Q: What does r²SCAN+rVV10 give for NiCoTe4 (C2/m)?
A: The absolute value of eQV_zz/h at the cobalt nucleus is 22.3 MHz and the max. NQR freq. (Co) is 4.77 MHz.

Q: What does r²SCAN+rVV10 give for C$_{8}$H$_{26}$O$_{4}$Pt$_{2}$ (P$\bar{1}$)?
A: The calculated bandgap energy is 3.4 eV.

Q: What does r²SCAN + SOC give for Ba$_{4}$BiTe$_{2}$Cl (I4/mmm)?
A: The magnitude of the valence-band spin splitting is 0.00 meV, the k-linear spin-splitting coefficient of the valence band is 0.00 eV Å, the magnitude of the conduction-band spin splitting is 0.00 meV and the conduction-band spin-splitting coefficient α is 0.00 eV Å.

Q: What does r²SCAN+rVV10 give for Na$_{2}$AgBr$_{3}$ (Immm)?
A: The electron effective mass m$_{n}$* (density of states) is 0.31 m₀, the electron effective density of states (Nc) at 300 K is 4.4e+18 cm^-3, the energy separation to the next conduction band is 2.93 eV, the effective mass (holes) is 1.4 m₀, the m*$_{DOS}$,h is 7.4 m₀ and the N$_{V}$ (300 K) is 5.1e+20 cm^-3.